First-principles data

compound; space group; system; method; substitution energy [eV]
ZnAl2Te4; #111; In on the Al site, 1 out of 8; PBEsol; 0.30